DFT results

r²SCAN gives a neutral vacancy on the palladium sublattice (next to 11 Au and 1 Pd) in Pd3Au13 (Amm2) (32-atom host supercell) an average outward breathing displacement of the defect's nearest neighbours of -0.036 angstrom and a max. displacement of host atoms of 0.067 angstrom.
PBEsol predicts that ZnCd4Se4S (I-4) has a conduction-band effective mass of 0.07 mₑ.
r²SCAN predicts that Y4In2O (P21/m) has a V/N of 26.4 Å^3/atom.
PET-OMat-S (machine-learned potential) gives Ti3Co3RuAl (C2221) a transverse wave speed cT in a polycrystalline solid of 3.442 km/s and a Debye temperature from elastic constants of 482.9 K.